DFT results

| compound | space group | case | theory | remark | result |
|---|---|---|---|---|---|
| Cd3Mg2ZnSe5Te | Cm, monoclinic | - | AM05 | doubtful: it includes the strain energy of another functional's geometry | ΔH_mix relative to Cd3Zn3Se5Te (Cm) and Cd3Mg3Se5Te (Cm) 8.609 meV atom⁻¹ |
| Y3Ru2Ni | P4/mmm | - | DFT-r2SCAN | - | volume 19.4 Å³/atom |
| Pt2In3 | P-3m1, trigonal | Ga atom occupying a Pt lattice site, 1 out of 12 | DFT-PBEsol | - | density of states within about 0.4 eV of the Fermi energy 0.261 states/eV per atom |
| AuSnAs(100) surface | C2, monoclinic | t_film = 16.7 Å | DFT-r2SCAN | - | E_vac − E_F 4.98 eV |